Relaxed structures from a DFT study of interstitial C at the asymmetric 35.4° grain boundary (1 -4 1)/(-11 -4 5) (Σ27) in fcc Ir

They can include metastable forms and reference structures, such as a clean host or a free molecule. Learned potentials proposed many of the starting structures, and made any amorphous part.

The clean boundary (Ir198), relaxed in r2SCAN:
198
Lattice="8.1564 0 0 2.7188 11.5349 0 0.4517 -1.3458 30.6784" pbc="T T T"
Ir 10.22 9.293 0.25
Ir 4.759 9.307 0.275
Ir 7.482 9.307 0.264
Ir 6.118 4.788 0.619
Ir 3.405 4.806 0.673
Ir 8.825 4.812 0.665
Ir 2.02 0.312 1.109
Ir 4.753 0.328 1.13
Ir 7.481 0.321 1.152
Ir 3.408 7.395 1.64
Ir 6.118 7.369 1.626
Ir 8.834 7.389 1.591
Ir 2.026 2.864 2.007
Ir 4.769 2.865 1.985
Ir 7.451 2.866 1.98
Ir 6.099 9.924 2.523
Ir 8.879 9.91 2.498
Ir 3.427 9.956 2.558
Ir 2.012 5.434 2.904
Ir 4.784 5.445 2.917
Ir 7.468 5.458 2.912
Ir 3.343 0.949 3.384
Ir 6.129 0.958 3.395
Ir 0.69 0.956 3.465
Ir 2.03 8.002 3.9
Ir 7.486 8.025 3.907
Ir 4.776 8.029 3.973
Ir 3.424 3.518 4.184
Ir 8.75 3.514 4.193
Ir 6.11 3.515 4.277
Ir 7.495 10.593 4.62
Ir 10.229 10.596 4.778
Ir 4.743 10.66 4.947
Ir 3.401 6.081 5.046
Ir 8.828 6.084 5.177
Ir 6.156 6.11 5.274
Ir 4.712 1.656 5.516
Ir 7.478 1.647 5.663
Ir 1.95 3.916 6.226
Ir 6.106 8.621 6.235
Ir 3.202 8.475 6.28
Ir 4.847 4.123 6.546
Ir 7.469 4.195 6.527
Ir 8.772 9.678 6.685
Ir 1.815 1.345 6.791
Ir 6.679 11.193 6.923
Ir 9.069 7.304 7.432
Ir 3.112 5.851 7.502
Ir 4.475 10.276 7.726
Ir 7.68 0.247 7.824
Ir 5.424 1.784 8.005
Ir 6.762 6.279 8.232
Ir 3.14 3.227 8.324
Ir 9.055 4.808 8.461
Ir 4.585 7.779 8.566
Ir 10.408 9.253 8.745
Ir 8.166 10.752 8.965
Ir 3.155 0.728 9.123
Ir 0.884 2.16 9.211
Ir 6.804 3.729 9.276
Ir 4.561 5.204 9.515
Ir 2.239 6.741 9.735
Ir 8.101 8.182 9.796
Ir 5.899 9.679 9.994
Ir 0.894 -0.373 10.105
Ir 6.797 1.167 10.239
Ir 4.567 2.638 10.464
Ir 2.263 4.126 10.635
Ir 8.145 5.654 10.766
Ir 5.906 7.115 10.84
Ir 3.63 8.613 11.028
Ir 9.509 10.108 11.188
Ir 4.536 0.073 11.347
Ir 2.253 1.563 11.512
Ir 8.139 3.06 11.606
Ir 5.897 4.568 11.774
Ir 3.63 6.057 11.932
Ir 9.5 7.567 12.119
Ir 7.244 9.05 12.237
Ir 4.983 10.542 12.389
Ir 8.151 0.495 12.539
Ir 5.909 1.996 12.699
Ir 3.634 3.487 12.853
Ir 9.506 4.988 12.996
Ir 7.246 6.489 13.161
Ir 4.99 7.974 13.284
Ir 2.724 9.473 13.446
Ir 5.895 -0.567 13.609
Ir 3.618 0.934 13.753
Ir 1.34 2.43 13.894
Ir 7.256 3.923 14.074
Ir 4.99 5.407 14.197
Ir 2.711 6.914 14.336
Ir 8.609 8.412 14.526
Ir 6.344 9.9 14.665
Ir 1.358 -0.144 14.795
Ir 7.25 1.363 14.972
Ir 4.99 2.847 15.112
Ir 2.717 4.341 15.252
Ir 8.61 5.848 15.427
Ir 6.337 7.342 15.566
Ir 4.077 8.826 15.706
Ir 9.969 10.333 15.884
Ir 4.983 0.289 16.014
Ir 2.718 1.777 16.153
Ir 8.616 3.275 16.342
Ir 6.337 4.782 16.482
Ir 4.071 6.266 16.604
Ir 9.987 7.759 16.784
Ir 7.709 9.255 16.925
Ir 5.432 10.756 17.069
Ir 8.603 0.716 17.232
Ir 6.337 2.215 17.394
Ir 4.081 3.7 17.517
Ir 1.821 5.201 17.683
Ir 7.693 6.702 17.826
Ir 5.418 8.194 17.98
Ir 3.176 9.694 18.139
Ir 6.344 -0.353 18.29
Ir 4.083 1.139 18.441
Ir 1.827 2.622 18.56
Ir 7.697 4.132 18.746
Ir 5.43 5.621 18.904
Ir 3.188 7.129 19.073
Ir 9.074 8.626 19.166
Ir 6.791 10.117 19.332
Ir 1.818 0.081 19.49
Ir 7.697 1.576 19.651
Ir 5.421 3.074 19.838
Ir 3.182 4.535 19.913
Ir 9.064 6.063 20.043
Ir 6.76 7.551 20.214
Ir 4.53 9.022 20.44
Ir 10.433 10.562 20.573
Ir 5.428 0.51 20.685
Ir 3.226 2.007 20.882
Ir 9.088 3.449 20.944
Ir 6.766 4.985 21.163
Ir 4.523 6.46 21.402
Ir 10.443 8.029 21.467
Ir 8.172 9.461 21.556
Ir 3.16 -0.563 21.714
Ir 0.919 0.936 21.934
Ir 6.742 2.41 22.112
Ir 2.272 5.381 22.218
Ir 4.565 3.91 22.446
Ir 8.187 6.963 22.354
Ir 5.903 8.405 22.673
Ir 3.647 9.942 22.855
Ir 6.852 -0.087 22.952
Ir 2.258 2.886 23.246
Ir 8.215 4.338 23.177
Ir 4.648 -1.004 23.755
Ir 9.512 8.844 23.887
Ir 2.555 0.511 23.994
Ir 6.48 6.066 24.132
Ir 3.858 5.994 24.151
Ir 5.22 1.568 24.443
Ir 8.125 1.714 24.399
Ir 9.377 6.273 24.452
Ir 3.849 8.542 25.015
Ir 6.615 8.533 25.163
Ir 5.171 4.079 25.404
Ir 2.499 4.105 25.502
Ir 7.926 4.108 25.632
Ir 6.584 -0.47 25.732
Ir 1.098 -0.407 25.9
Ir 3.832 -0.404 26.058
Ir 5.216 6.674 26.401
Ir 2.577 6.675 26.485
Ir 7.903 6.672 26.495
Ir 6.551 2.16 26.705
Ir 3.841 2.164 26.771
Ir 9.297 2.187 26.778
Ir 10.637 9.233 27.213
Ir 5.198 9.231 27.284
Ir 7.984 9.24 27.295
Ir 3.859 4.732 27.766
Ir 6.543 4.744 27.761
Ir 9.315 4.756 27.774
Ir 7.9 0.234 28.12
Ir 2.448 0.279 28.18
Ir 5.228 0.265 28.156
Ir 3.875 7.323 28.698
Ir 6.558 7.324 28.693
Ir 9.301 7.325 28.672
Ir 7.919 2.794 29.038
Ir 2.493 2.8 29.087
Ir 5.209 2.82 29.053
Ir 3.846 9.868 29.527
Ir 6.574 9.861 29.549
Ir 9.306 9.877 29.569
Ir 2.502 5.378 30.014
Ir 7.922 5.384 30.006
Ir 5.209 5.401 30.06
Ir 1.107 0.897 30.429
Ir 3.845 0.882 30.415
Ir 6.568 0.882 30.404
